Calculated properties

TaRhP (001) surface (space group Pnma), d_slab = 3.6 Å | HSE06 | computed band gap 0.00 eV; vs experimental value: bulk TaRhP (C37 (Co2Si type), Pnma): band gap = 0 eV (a metal, no gap)
Ba₂CuAuO₄ (space group P4/mmm), V_Cu⁰, 32-site supercell | HSE12s | largest spin moment on one atom 0.793 μB
Sc₄RhPd₂Ga (10-10) surface (space group R-3m), d_slab = 6.7 Å | HISS | work function 3.43 eV
CoPt₃ (11-20) surface (space group R-3m), d_slab = 4.1 Å | r²SCAN | computed band gap 0.00 eV
ZnGa₂SiAs₄ (space group I-42m) | r²SCAN | elastic constant C33 117.7 GPa | elastic constant C44 62.03 GPa | Poisson's ratio (Hill average) 0.234 | longitudinal speed of sound in a polycrystal 5.266 km/s | transverse speed of sound in a polycrystal 3.104 km/s | elastic Debye temperature 364.9 K
CsAlTe₂ (space group C2), I_Te (4-fold site), 1-in-16 replacement | GGA-PBEsol | lattice constant a 13.68 Å | lattice constant b 7.863 Å | lattice constant c 6.708 Å | mean distance from the doped site to its 2 nearest neighbours 3.078 Å | change in volume per atom -1.380 %
Mg₅Sn₂ (space group C2/c), Mg_Sn⁰, 28-atom cell, Mg-rich growth conditions | PET-MAD-S 1.6 (machine-learned potential) | formation energy 0.32 eV
WPO4F (space group C2/c) | GGA-PBEsol (remark: doubtful: the cells may be in different spin or electronic states, so their differences needn't come from the stated change) | volume 13.3 Å³ per atom
In₅AlP₆ (space group Pmm2), V_P⁰ (site 3 of 4), 24-site supercell | GGA-PBEsol (remark: doubtful) | net spin moment of the cell 0.443 μB | largest spin moment on one atom 0.037 μB
tetragonal SrMoO₄, Rh_Mo, 25% Rh doping | HSE06 | lattice constant a 5.409 Å | lattice constant c 12.12 Å | mean distance from the doped site to its 4 nearest neighbours 1.769 Å | change in volume per atom 0.098 %
Ta₃W (space group P4/mmm), V_Ta⁰ (next to 4 Ta and 4 W), 32-site supercell | r²SCAN (remark: doubtful: the average over energy may be far from the value at the Fermi level itself, and can even change the other way) | density of states within about 0.4 eV of the Fermi level 0.957 states/eV per atom
TiV2Ir (space group F-43m) | PET-OMat-S (machine-learned potential) | shear modulus (Hill average) 76.70 GPa | Young's modulus (Hill average) 204.2 GPa | elastic constant C11 346.5 GPa | elastic constant C12 129.6 GPa | elastic constant C44 60.65 GPa | Poisson's ratio (Hill average) 0.331
ordered In₀.₈Ga₀.₂P (space group I-4) | GGA-PBEsol | computed widest gap near the Fermi level 0.761 eV | computed gap between filled and empty levels 0.761 eV; vs experimental value: In0.8Ga0.2P (alloy, F-43m): band gap = 1.54 eV (single crystal, 300 K, direct, absorption)
Ti₂Sn (space group P6₃/mmc), Si_Ti (11-fold site), 1-in-24 replacement | r²SCAN | lattice constant a 4.723 Å | lattice constant c 5.636 Å | mean distance from the doped site to its 11 nearest neighbours 2.883 Å | change in volume per atom 0.005 %
Ca₃AuIn₃Ge₂ (space group P31m), Au_Ge⁰, 27 atoms per supercell, pure elements as reference | r²SCAN | formation energy -0.31 eV
MoSi₃C₄ (010) surface (space group Cm), d_slab = 7.7 Å | HISS | work function 4.64 eV
Ti₃TaIn₂ (space group P4/mmm), Nb_Ta, 1-in-4 replacement | r²SCAN | density of states within about 0.4 eV of the Fermi level 0.803 states/eV per atom
BaCuSbSe₃ (010) surface (space group P2₁/m), d_slab = 8.2 Å | HISS | ionization energy 4.91 eV
Ga₇P₃As₃Sb (space group Imm2), Fe_Ga (site 7 of 7), 1-in-14 replacement | r²SCAN (remark: doubtful: the moment doesn't fit the electron count, so bands are partly filled on this k-mesh) | net spin moment of the cell 4.874 μB | largest spin moment on one atom 3.573 μB
Zr₄GaGe₇ (space group C2), Hf_Zr (next to 10 Ge), 1-in-16 replacement | GGA-PBEsol | density of states within about 0.4 eV of the Fermi level 0.236 states/eV per atom
AuCu₄ (space group Immm), V_Cu⁰ (next to 1 Au and 11 Cu), 35-atom cell, Cu-rich growth conditions | r²SCAN | formation energy 1.16 eV
Pt5NiGe4 (space group Amm2) | HSE06 (remark: doubtful: it includes the strain energy of another functional's geometry) | formation energy -0.53 eV per atom
rock-salt SnTe, W_Sn, 1-in-16 replacement | r²SCAN | lattice constant a 6.330 Å | mean distance from the doped site to its 6 nearest neighbours 2.890 Å | change in volume per atom -1.915 %
Ti₃Ga (111) surface (space group Pm-3m), d_slab = 13.7 Å | LDA | work function 4.50 eV
LaZnGa₃ (space group P-1), La_Zn⁰, 30 atoms per supercell, pure elements as reference | HSE06 (remark: doubtful: it includes the strain energy of another functional's geometry) | formation energy 0.43 eV
BeZn₃Te₄ (100) surface (space group I-42m), d_slab = 6.0 Å | r2SCAN+D3(BJ) | surface energy 1.02 J/m²
LaBr2, sheet | r²SCAN | lattice constant a 4.134 Å | height between the outermost atoms 3.808 Å
Zr₂N₂Te (space group P6₃/mmc), As_Te, 1-in-6 replacement | PET-MAD-S 1.6 (machine-learned potential) | substitution energy 0.68 eV
CdHg₂Zn₃Te₆ (space group Cm), Cd_Hg⁰ (site 2 of 2), 36-site supercell | HSE06 | computed widest gap near the Fermi level 1.221 eV | computed gap between filled and empty levels 1.221 eV
Y2Cu3Zn4Al (space group P-4m2), neutral Al interstitial, 40-atom cell, from the pure elements | optB88-vdW (remark: doubtful: it includes the strain energy of another functional's geometry) | formation energy 0.93 eV
SrHOBr (11-20) surface (space group P6₃mc), d_slab = 8.3 Å | MS-PBEl | computed band gap 4.79 eV
Ni₃Ag₃Sn₂ (space group Pmm2), V_Sn⁰ (site 2 of 2), 32-site supercell | r²SCAN | mean outward shift of the defect site's first shell of neighbours -0.045 Å | largest shift of a host atom 0.346 Å